{"compound": "Ga5AlN5Sb", "space_group": "P3m1", "method": "GGA-PBEsol", "remark": "without LO-TO splitting", "ω_max(Γ) [cm⁻¹]": 760}
{"compound": "L10 AuAg", "system": "+1% biaxial strain in the (100) plane", "method": "GGA-PBE", "remark": "without LO-TO splitting", "ω_max(Γ) [cm⁻¹]": 140}